Simulation summary

Y3Te4 (space group R-3m) was studied in r2SCAN+rVV10, where its ΔEf equals -1.6 eV/atom.

Be2BCON3 (space group P1) was studied in rev-vdW-DF2, where its ΔEf equals -1.3 eV/atom.

ScZrTc4 (space group P-3m1) was studied in r²SCAN, where its ΔEf equals -0.3 eV/atom.

Within optB86b-vdW, 1T-palladium disulfide is found to have a ΔEf of -0.3 eV/atom. Measurements on PdS2 (Pbca) find a formation enthalpy of -18.7 kcal/mol (298 K).

Within r²SCAN, Na4Sn2P2Cl3 (space group R-3m) is found to have a ΔEf of -1.3 eV/atom.

TlPbZrTaO6 (space group Ama2) was studied in HSE06, where its ΔEf equals -2.4 eV/atom.

Within GGA-PBEsol, MgZr3N4 (space group P63/mmc) is found to have a ΔEf of -1.7 eV/atom.

Within r²SCAN, LiLaAlSbO6 (space group P312) is found to have a ΔEf of -2.7 eV/atom.